First-principles data

Ba2ZnWO6 (space group Fm-3m, cubic), wavelength: 589
functional: HSE06 hybrid DFT
HSE06 refractive index at 589 nm: 2.15
birefringence Δn (λ = 589 nm, HSE06 bands): 0.000

antiperovskite Sr3GeO (space group Pnma, orthorhombic), wavelength: 589
functional: HSE06 hybrid DFT
HSE06 refractive index at 589 nm: 3.47
birefringence Δn (λ = 589 nm, HSE06 bands): 0.067

Mg2CdWO6 (space group R3, rhombohedral), wavelength: 589
functional: HSE06 hybrid DFT
HSE06 refractive index at 589 nm: 2.06
birefringence Δn (λ = 589 nm, HSE06 bands): 0.050

Ba3In4O9 (space group R32), wavelength: 589
functional: HSE06 hybrid DFT
HSE06 refractive index at 589 nm: 2.00
birefringence Δn (λ = 589 nm, HSE06 bands): 0.051

La2Zr2O5S2 (space group I4/mmm, tetragonal), wavelength: 589
functional: HSE06 hybrid DFT
HSE06 refractive index at 589 nm: 2.20
birefringence Δn (λ = 589 nm, HSE06 bands): 0.010